Simulation summary

Within GGA-PBEsol, Al2Cu2NiRhHf2 (P-4m2, tetragonal) is found to have an incompressibility of 167 GPa.
Within SevenNet-l3i5 (machine-learned potential), ScGa4YN6 (P3m1, trigonal) is found to have a ΔEf of -0.77 eV atom⁻¹.
AlGa3Sb4 (Cm, monoclinic) was studied in r²SCAN, where its frequency of the lowest Γ-point optical mode (negative values denote imaginary frequencies) equals 42.05 cm-1.
Within AM05, Hf5Cd (P4/mmm) is found to have a density of states within about 0.2 eV of the Fermi energy of 1.143 states/eV per atom.
Within AK13, MgSiAsP (I212121, orthorhombic) is found to have a directionally averaged hole effective mass (harmonic mean) of 0.454 mₑ.
Within r²SCAN, Ru2ZrSi (Fm-3m, cubic) (remark: without LO-TO splitting) is found to have a highest Γ-point phonon frequency of 261 cm-1.
Ca2O2Cl3 (C2/m, monoclinic) (uniaxial ε_[100] = -3%, ε⊥ = 0) was studied in HSE (remark: without LO-TO splitting), where its highest Γ-point phonon frequency equals 1229 cm-1.
ZrSiC2 (P3m1, trigonal) was studied in PET-OMAD-S (machine-learned potential), where its incompressibility equals 157 GPa.